Calculated properties

When a Ga atom (bonded to 4 O; 3.85 Å from the defect) at an O vacancy (charge +2; the missing O was bonded to 1 In, 1 Ga and 2 Zn; nearest metals Zn at 2.1 Å, In at 2.2 Å, Zn at 2.3 Å, Ga at 2.6 Å and Ga at 3.6 Å) in amorphous InGaZnO4 generated with a cooling rate of 3 K/ps is calculated with r2SCAN (remark: such values missed their lab check; a learned potential made the glass; includes a lasting rearrangement of the glass), the C_Q(⁷¹Ga) is -10.6 MHz and the quadrupolar asymmetry parameter ηQ is 0.54.
We ran HSE06 ΔSCF on r2SCAN+rVV10 geometries on a C atom (in C4H11HfO3; bonded to 3 H and C; one of 2 alike) of the adsorbed product of the step O-Hf(OEt)3* + H2O → O-Hf(OH)(OEt)2* + EtOH (earlier: Hf(OEt)4 monomer binds at O-H and loses OEt as EtOH) on α-cristobalite SiO2 (101) with silanol number αOH = 4.9 nm⁻² (single silanols) (surface concentration Γ = 0.61 nm⁻²) (remark: not checked against measurements; the product may have lower forms) and found that its core-level C 1s binding-energy shift (relative to C bonded to 3 H and C in gaseous Hf(OEt)4) is -0.11 eV.